the gas-phase silylation Co(tmeda)Cl2 + SiHCl3 → Co(SiCl3)(tmeda)Cl + HCl, tmeda: tetramethylethylenediamine; transition-state theory with Eckart tunneling on PW6B95-D3(BJ)//ωB97X-D3(BJ) (remark: not checked against measurements); log10 of the high-pressure-limit rate constant (cm³ molecule⁻¹ s⁻¹) at 100 °C -35.7; log10 of the high-pressure-limit rate constant (cm³ molecule⁻¹ s⁻¹) at 200 °C -31.4; log10 of the high-pressure-limit rate constant (cm³ molecule⁻¹ s⁻¹) at 300 °C -28.6; log10 of the high-pressure-limit rate constant (cm³ molecule⁻¹ s⁻¹) at 400 °C -26.6
SiHCl3* → SiHCl2* + Cl* on Mo-precovered, Si-terminated tetragonal MoSi2(112) (19.4 Mo/nm²), lateral cell area: 1.24 nm²; r2SCAN+rVV10//rev-vdW-DF2 (remark: the same calculation in rev-vdW-DF2 missed its lab check on clean surfaces' barriers; no saddle was found on the path; it binds differently on the clean surface; further bonds break past the saddle); adsorbate-induced change in the proposed pathway's maximum energy with respect to the clean surface (gas reference) -1.35 eV
amorphous In-Ga-O with In:Ga = 1:1, H atom (of a hydroxyl; nearest O at 0.989 and 2.60 Å; its O has Ga at 1.91 Å (which has 5 O), Ga at 1.99 Å (5 O)) at interstitial H (charge -1; as a hydroxyl; nearest metals In at 2.4 Å, Ga at 2.4 Å, Ga at 2.5 Å, Ga at 2.8 Å and Ga at 3.1 Å); r2SCAN (remark: such values missed their lab check, which had only other elements; a learned potential made the glass; it may ionize in a larger cell; metals trap two of the electrons, and in HSE06 such forms are almost never as stable as charge +1); quadrupolar coupling C_Q(²H) 0.240 MHz; electric-field-gradient (EFG) asymmetry η 0.01
Sb substituting for Si at the coincidence interface of C54 TiSi2(001) with bcc Ta(110), one solute atom per 1.18 nm², matched at 6:15 surface cells, rotated by 10.7°, Ta strained by 1.6% and 0.2%, with a the shortest axis and c the longest; RPBE (remark: not checked against measurements; an idealized interface, with no sites tried inside the Ta); minimum segregation energy over all sites, relative to a substitutional site in bulk TiSi2 (negative if bound) -0.67 eV